{"formula": "V_O + H near the interface of o-Hf0.5Zr0.5O2(100) on amorphous SiO2", "case": "0.6 angstroms inside the SiO2 (amorphous) from interface 1", "xc": "HISS", "remark": "one site in one model; shallow levels aren't counted; the passivant doesn't stay bonded at the defect; includes a wider rearrangement of the stack", "most stable charge state for EF at the valence band maximum of orthorhombic Hf0.5Zr0.5O2 [e]": 3}